Computed values

Q: What does transition-state theory on optB88-vdW//r2SCAN+rVV10 give for the reaction [C5H14NSi]* + Ta(NMe2)5 → NMe2* + [C5H14NSi]Ta(NMe2)4* (Ta(NMe2)5 = pentakis(dimethylamido)tantalum) at a full inhibitor layer of (dimethylamino)trimethylsilane (bound by SiMe3(NMe2) → SiC5H14N* + ½ H2; 1.9 per nm²), less one molecule per cell, on clean Ru(0001) (1.57 nm² supercell, gas pressure 10 Pa) (remark: not checked against measurements; from a constrained structure, not a true saddle; the final products' energy is unknown; with estimated vibrations)?
A: The log10 of the net turnover frequency in s⁻¹ at 150 °C, neglecting competing reactions is -31.4, the log10 of the net turnover frequency in s⁻¹ at 250 °C, neglecting competing reactions is -25.3 and the log10 of the net turnover frequency in s⁻¹ at 350 °C, neglecting competing reactions is -22.3.

Task: estimate the transition-state theory on optB88-vdW//r2SCAN+rVV10 result for the reaction Hf(NMe2)4 → C8H23HfN4* + H* (by C-H scission; Hf(NMe2)4 = tetrakis(dimethylamido)hafnium) at a full inhibitor layer of ethanol (bound by EtOH → C2H5O* + ½ H2; 5.9 per nm²) on bare Mo(110) (1.54 nm² cell, gas at 10 Pa) (remark: not checked against measurements; an unconfirmed saddle; assumes that the H is carried off; with estimated vibrations).
Answer: log10 of the net turnover frequency in s⁻¹ at 150 °C, neglecting competing reactions -16.7, log10 of the net turnover frequency in s⁻¹ at 250 °C, neglecting competing reactions -14.7 and log10 of the net turnover frequency in s⁻¹ at 350 °C, neglecting competing reactions -13.3

Q: What does transition-state theory on r2SCAN+rVV10 give for the reaction [C5H14NSi]* + HfCl4 → Cl* + [C5H14NSi]HfCl3* at a full inhibitor layer of (dimethylamino)trimethylsilane (bound by SiMe3(NMe2) → SiC5H14N* + ½ H2; 2.0 per nm²) on bare Co(0001) (1.47 nm² cell, gas at 10 Pa) (remark: not checked against measurements; from a constrained structure, not a true saddle; the rate leaves out the wait in a deeper state, so may be far too fast; the top may be a constrained point on the way into the layer; with estimated vibrations)?
A: The log10 of the net turnover frequency in s⁻¹ at 150 °C, neglecting competing reactions is 4.1, the log10 of the net turnover frequency in s⁻¹ at 250 °C, neglecting competing reactions is 3.7 and the log10 of the net turnover frequency in s⁻¹ at 350 °C, neglecting competing reactions is 2.9.

Task: estimate the transition-state theory on r2SCAN+rVV10 result for the reaction RuCp2 → C10H9Ru* + H* (by C-H scission; RuCp2 = bis(cyclopentadienyl)ruthenium) at a full inhibitor layer of pyridine (bound by pyridine → C5H4N* + ½ H2; 4.7 per nm²) on bare Cu(111) (1.48 nm² cell, gas at 10 Pa) (remark: not checked against measurements; from a constrained structure, not a true saddle; the final products' energy is unknown; the inhibitors move aside, over an unknown barrier; with estimated vibrations).
Answer: log10 of the net turnover frequency in s⁻¹ at 150 °C, neglecting competing reactions -47.3, log10 of the net turnover frequency in s⁻¹ at 250 °C, neglecting competing reactions -38.2 and log10 of the net turnover frequency in s⁻¹ at 350 °C, neglecting competing reactions -32.0

Q: What does transition-state theory on HSE06-D3(BJ)//r2SCAN+rVV10 give for the reaction O-H* + AlEt3 → O-AlEt2* + C2H6 (AlEt3 = triethylaluminium) at a full inhibitor layer of (dimethylamino)trimethylsilane (bound by SiMe3(NMe2) + H* → SiC3H9* + C2H7N; 2.8 per nm²), less one molecule per cell, on amorphous SiO2 surface with an OH density of 4.1 nm⁻² (1.45 nm² supercell, gas pressure 10 Pa) (remark: not checked against measurements; one patch of a glass that a learned potential made; the slab has a lower form; with estimated vibrations)?
A: The log10 of the net turnover frequency in s⁻¹ at 150 °C, neglecting competing reactions is 2.0, the log10 of the net turnover frequency in s⁻¹ at 250 °C, neglecting competing reactions is 1.2 and the log10 of the net turnover frequency in s⁻¹ at 350 °C, neglecting competing reactions is 0.6.

Q: What does transition-state theory on r2SCAN+rVV10 give for the reaction RuO4 → RuO3* + O* at a full inhibitor layer of butylamine (bound by BuNH2 → C4H10N* + ½ H2; 5.6 per nm²) on clean TiN(100) surface (1.78 nm² supercell, gas pressure 10 Pa) (remark: not checked against measurements; an unconfirmed saddle; other bonds change too; the inhibitors move aside, over an unknown barrier; with estimated vibrations)?
A: The log10 of the net turnover frequency in s⁻¹ at 150 °C, neglecting competing reactions is 4.3, the log10 of the net turnover frequency in s⁻¹ at 250 °C, neglecting competing reactions is 4.3 and the log10 of the net turnover frequency in s⁻¹ at 350 °C, neglecting competing reactions is 4.2.

Q: What does transition-state theory on r2SCAN+rVV10 give for the reaction MoOF4 → MoOF3* + F* on clean W(110) (1.13 nm² supercell, gas pressure 10 Pa) (remark: this method missed its lab check on sticking probabilities; a lower path may exist; other bonds change too; the adsorbed molecule has a nearly broken bond; with estimated vibrations)?
A: The log10 of the net turnover frequency in s⁻¹ at 150 °C, neglecting competing reactions is 4.3, the log10 of the net turnover frequency in s⁻¹ at 250 °C, neglecting competing reactions is 4.2, the log10 of the net turnover frequency in s⁻¹ at 350 °C, neglecting competing reactions is 4.2 and the log10 of the net turnover frequency in s⁻¹ at 450 °C, neglecting competing reactions is 4.1.

Task: estimate the transition-state theory on rev-vdW-DF2//r2SCAN+rVV10 result for the reaction Mo(CO)6 → MoC6O6(NH2)* (in which the surface's Si-N bond parts, with what it took from the surface in brackets) at a full inhibitor layer of trichloro(propyl)silane (bound by Si(nPr)Cl3 + H* → SiC3H7Cl2* + HCl; 2.6 per nm²), less one molecule per cell, on a-Si3N4 with an areal density of 4.3 per nm² for NH2 and 4.3 per nm² for NH (1.16 nm² supercell, gas pressure 10 Pa) (remark: not checked against measurements; from a constrained structure, not a true saddle; its edge-sharing tetrahedra may be unusually reactive; one patch of a glass that a learned potential made; the product can fall back, so it assumes a further step that takes 1 s; the slab has a lower form; with estimated vibrations).
Answer: log10 of the net turnover frequency in s⁻¹ at 150 °C, neglecting competing reactions -20.9, log10 of the net turnover frequency in s⁻¹ at 250 °C, neglecting competing reactions -18.1 and log10 of the net turnover frequency in s⁻¹ at 350 °C, neglecting competing reactions -17.3